{"compound": "AgInSnTe₄", "space_group": "I4̄, tetragonal", "system": "Pb substitutional on Sn (PbSn), substitution level 1/5", "method": "DFT-HSE06", "theoretical widest gap near the Fermi level [eV]": 0.989, "theoretical gap between filled and empty levels [eV]": 0.989}
{"compound": "Ti2Ga3", "space_group": "P4/m", "system": "(110) surface, 8.8 Å film", "method": "r2SCAN+SOC", "density of states within about 0.2 eV of the Fermi level [states/eV per atom]": 0.785}
{"compound": "GaTaO4", "space_group": "Pnc2", "system": "(110) surface, 8.5 Å film", "method": "DFT-HSE06", "theoretical smallest direct gap [eV]": 5.125}
{"compound": "Ge3SiC4", "space_group": "Pm", "system": "neutral C-on-Ge antisite (1-fold site), 32-atom cell, from the pure elements", "method": "LAK", "remark": "doubtful: it includes the strain energy of another functional's geometry", "defect formation energy [eV]": 0.52}
{"compound": "Hf₂Ti₃Nb₃C₄", "space_group": "P3m1, trigonal", "system": "neutral antisite Hf on the Nb sublattice (HfNb) (site 1 of 3), supercell of 48 atoms", "method": "r2SCAN+SOC", "density of states within about 0.4 eV of the Fermi level [states/eV per atom]": 0.611}
{"compound": "Ca2NiSn2", "space_group": "C2/m", "system": "As substituting for Sn (9-fold site), 1 in 12", "method": "DFT-PBEsol", "substitution energy [eV]": -0.85}
{"compound": "CaMg₆VO₈", "space_group": "P4/mmm, tetragonal", "system": "neutral missing Mg atom (Va_{Mg}) (site 3 of 3), supercell of 32 atoms", "method": "DFT-PBEsol", "theoretical gap between filled and empty levels [eV]": 0.000}
{"compound": "potassium hexafluorozirconate", "space_group": "C2/c, monoclinic", "system": "(1 1 0) face, slab thickness = 11.3 Å", "method": "DFT-r2SCAN", "ionization energy [eV]": 7.51}